DFT results

| Formula | Space group | Functional | Result |
|---|---|---|---|
| Al<sub>2</sub>Au<sub>10</sub>La | Fmmm, orthorhombic | DFT-r2SCAN | unscreened Drude plasma frequency ħω_p 4.57 eV; minimum unscreened plasma energy over polarizations 3.93 eV; LSPR quality factor −ε′/ε″ (λ = 633 nm) 0.82; solar absorptance α<sub>s</sub> (opaque) 30 %; visible light transmittance of a 10 nm film 28 %; hyperbolic window width 0.00 eV |
| Ga<sub>4</sub>Au<sub>3</sub>Sr<sub>2</sub>Si | P-4m2, tetragonal | DFT-r2SCAN | unscreened Drude plasma frequency ħω_p 4.92 eV; minimum unscreened plasma energy over polarizations 3.25 eV; lowest plasmon frequency 12.61 eV; LSPR quality factor −ε′/ε″ (λ = 633 nm) 0.68; solar absorptance α<sub>s</sub> (opaque) 34 %; visible light transmittance of a 10 nm film 31 % |
| La3Pd2AgIn3 | P-62m | DFT-r2SCAN | unscreened Drude plasma frequency ħω_p 3.16 eV; minimum unscreened plasma energy over polarizations 2.15 eV; lowest plasmon frequency 11.71 eV; LSPR quality factor −ε′/ε″ (λ = 633 nm) 0.08; solar absorptance α<sub>s</sub> (opaque) 43 %; visible light transmittance of a 10 nm film 26 % |
| L12 Pt<sub>3</sub>Pu | - | DFT-r2SCAN | unscreened Drude plasma frequency ħω_p 3.95 eV; lowest plasmon frequency 13.96 eV; solar absorptance α<sub>s</sub> (opaque) 48 %; visible light transmittance of a 10 nm film 11 %; avg. Im ε<sub>inter</sub> for λ from 800 to 2500 nm 5.9 |
| CuNiY | Pmma, orthorhombic | DFT-r2SCAN | unscreened Drude plasma frequency ħω_p 4.08 eV; minimum unscreened plasma energy over polarizations 3.52 eV; LSPR quality factor −ε′/ε″ (λ = 633 nm) 0.26; solar absorptance α<sub>s</sub> (opaque) 38 %; visible light transmittance of a 10 nm film 24 %; avg. Im ε<sub>inter</sub> for λ from 800 to 2500 nm 38 |
| HfAs<sub>2</sub> (hafnium diarsenide) | P4/nmm, tetragonal | DFT-r2SCAN | unscreened Drude plasma frequency ħω_p 5.37 eV; minimum unscreened plasma energy over polarizations 2.66 eV; lowest plasmon frequency 19.73 eV; solar absorptance α<sub>s</sub> (opaque) 45 %; visible light transmittance of a 10 nm film 20 %; hyperbolic window width 0.21 eV |
| AlNiCoHf | F-43m, cubic | DFT-r2SCAN | unscreened Drude plasma frequency ħω_p 3.49 eV; lowest plasmon frequency 16.63 eV; solar absorptance α<sub>s</sub> (opaque) 52 %; visible light transmittance of a 10 nm film 21 %; avg. Im ε<sub>inter</sub> for λ from 800 to 2500 nm 14 |
| Ga<sub>3</sub>ZnPt<sub>4</sub>La<sub>2</sub> | P-4m2, tetragonal | DFT-r2SCAN | unscreened Drude plasma frequency ħω_p 3.97 eV; minimum unscreened plasma energy over polarizations 2.84 eV; lowest plasmon frequency 13.12 eV; LSPR quality factor −ε′/ε″ (λ = 633 nm) 0.38; solar absorptance α<sub>s</sub> (opaque) 39 %; visible light transmittance of a 10 nm film 37 % |
| C14 Mg<sub>2</sub>Sr | - | DFT-r2SCAN | unscreened Drude plasma frequency ħω_p 3.61 eV; minimum unscreened plasma energy over polarizations 3.46 eV; lowest plasmon frequency 9.48 eV; LSPR quality factor −ε′/ε″ (λ = 633 nm) 2.1; solar absorptance α<sub>s</sub> (opaque) 24 %; visible light transmittance of a 10 nm film 47 % |
| Ta<sub>3</sub>TiB<sub>8</sub> | P6/mmm, hexagonal | DFT-r2SCAN | unscreened Drude plasma frequency ħω_p 7.38 eV; minimum unscreened plasma energy over polarizations 6.92 eV; lowest plasmon frequency 23.81 eV; LSPR quality factor −ε′/ε″ (λ = 633 nm) 0.59; solar absorptance α<sub>s</sub> (opaque) 28 %; visible light transmittance of a 10 nm film 25 % |
| Ga<sub>4</sub>Ru<sub>5</sub>Sc | P4/mmm, tetragonal | DFT-r2SCAN | unscreened Drude plasma frequency ħω_p 5.98 eV; minimum unscreened plasma energy over polarizations 4.91 eV; lowest plasmon frequency 20.23 eV; solar absorptance α<sub>s</sub> (opaque) 39 %; visible light transmittance of a 10 nm film 40 %; hyperbolic window width 0.00 eV |
| Sn<sub>3</sub>Pd<sub>2</sub>Ba<sub>3</sub> | Cmcm, orthorhombic | DFT-r2SCAN | unscreened Drude plasma frequency ħω_p 2.44 eV; minimum unscreened plasma energy over polarizations 1.15 eV; lowest plasmon frequency 10.76 eV; solar absorptance α<sub>s</sub> (opaque) 52 %; visible light transmittance of a 10 nm film 35 %; hyperbolic window width 0.00 eV |
| TiGaSr<sub>2</sub>O<sub>6</sub> | Fm-3m, cubic | DFT-r2SCAN | unscreened Drude plasma frequency ħω_p 2.10 eV; lowest plasmon frequency 1.27 eV; spectral width of the transmission window above the plasmon 2.73 eV; solar absorptance α<sub>s</sub> (opaque) 77 %; visible light transmittance of a 10 nm film 96 %; avg. Im ε<sub>inter</sub> for λ from 800 to 2500 nm 1.4 |
| LaFeCoB2 | I-4m2 | DFT-r2SCAN | unscreened Drude plasma frequency ħω_p 2.66 eV; lowest plasmon frequency 13.65 eV; solar absorptance α<sub>s</sub> (opaque) 52 %; visible light transmittance of a 10 nm film 34 %; hyperbolic window width 0.00 eV; avg. Im ε<sub>inter</sub> for λ from 800 to 2500 nm 24 |
| PtRu<sub>2</sub>La<sub>5</sub> | I4/mcm, tetragonal | DFT-r2SCAN | unscreened Drude plasma frequency ħω_p 2.52 eV; minimum unscreened plasma energy over polarizations 2.33 eV; lowest plasmon frequency 10.82 eV; LSPR quality factor −ε′/ε″ (λ = 633 nm) 0.20; solar absorptance α<sub>s</sub> (opaque) 37 %; visible light transmittance of a 10 nm film 20 % |
| Ga<sub>2</sub>CoFe | P4/mmm, tetragonal | DFT-r2SCAN | unscreened Drude plasma frequency ħω_p 2.87 eV; minimum unscreened plasma energy over polarizations 2.77 eV; lowest plasmon frequency 18.19 eV; solar absorptance α<sub>s</sub> (opaque) 48 %; visible light transmittance of a 10 nm film 22 %; hyperbolic window width 0.00 eV |
| Ni<sub>4</sub>ZrSc<sub>3</sub> | R-3m, rhombohedral | DFT-r2SCAN | unscreened Drude plasma frequency ħω_p 5.07 eV; minimum unscreened plasma energy over polarizations 4.81 eV; lowest plasmon frequency 13.64 eV; solar absorptance α<sub>s</sub> (opaque) 42 %; visible light transmittance of a 10 nm film 41 %; hyperbolic window width 0.00 eV |
| SnAlBa | P6<sub>3</sub>/mmc, hexagonal | DFT-r2SCAN | unscreened Drude plasma frequency ħω_p 2.57 eV; minimum unscreened plasma energy over polarizations 2.40 eV; lowest plasmon frequency 10.76 eV; solar absorptance α<sub>s</sub> (opaque) 57 %; visible light transmittance of a 10 nm film 27 %; hyperbolic window width 0.00 eV |
| AlFe<sub>2</sub>Si | Fm-3m, cubic | DFT-r2SCAN | unscreened Drude plasma frequency ħω_p 5.32 eV; lowest plasmon frequency 23.66 eV; solar absorptance α<sub>s</sub> (opaque) 49 %; visible light transmittance of a 10 nm film 26 %; avg. Im ε<sub>inter</sub> for λ from 800 to 2500 nm 5.1 |
| tetragonal Nb<sub>4</sub>N<sub>3</sub> | - | DFT-r2SCAN | unscreened Drude plasma frequency ħω_p 5.51 eV; minimum unscreened plasma energy over polarizations 4.38 eV; lowest plasmon frequency 17.16 eV; LSPR quality factor −ε′/ε″ (λ = 633 nm) 0.22; solar absorptance α<sub>s</sub> (opaque) 37 %; visible light transmittance of a 10 nm film 16 % |
| Hf3Zr3TiN8 | R-3m | DFT-r2SCAN | unscreened Drude plasma frequency ħω_p 5.39 eV; lowest plasmon frequency 2.25 eV; spectral width of the transmission window above the plasmon 0.28 eV; LSPR quality factor −ε′/ε″ (λ = 633 nm) 2.1; solar absorptance α<sub>s</sub> (opaque) 38 %; visible light transmittance of a 10 nm film 86 % |
| InNi<sub>9</sub>Ge<sub>2</sub> | P4/mmm, tetragonal | DFT-r2SCAN | unscreened Drude plasma frequency ħω_p 2.44 eV; minimum unscreened plasma energy over polarizations 2.11 eV; lowest plasmon frequency 17.35 eV; LSPR quality factor −ε′/ε″ (λ = 633 nm) 0.60; solar absorptance α<sub>s</sub> (opaque) 33 %; visible light transmittance of a 10 nm film 22 % |
| ordered TiTe<sub>0.5</sub>Se<sub>1.5</sub> | Pm, monoclinic | r2SCAN+rVV10 | unscreened Drude plasma frequency ħω_p 1.65 eV; minimum unscreened plasma energy over polarizations 0.64 eV; lowest plasmon frequency 6.79 eV; solar absorptance α<sub>s</sub> (opaque) 57 %; visible light transmittance of a 10 nm film 50 %; hyperbolic window width 0.00 eV |
| AlGa<sub>5</sub>Zn<sub>6</sub> | C2/m, monoclinic | DFT-r2SCAN | unscreened Drude plasma frequency ħω_p 9.84 eV; minimum unscreened plasma energy over polarizations 7.56 eV; lowest plasmon frequency 13.56 eV; LSPR quality factor −ε′/ε″ (λ = 633 nm) 0.66; solar absorptance α<sub>s</sub> (opaque) 17 %; visible light transmittance of a 10 nm film 9 % |